DFT results

PET-MAD-S 1.6 (machine-learned potential) gives a (110)-oriented surface of hieratite (K2SiF6) (thickness t = 5.7 Å) a surface energy σ of 0.25 J/m². MACE-MPA-0 (machine-learned potential) gives the (11-20) surface of FeNiTe2 (P-3m1) (5.8 Å film) a surface energy σ of 0.49 J/m².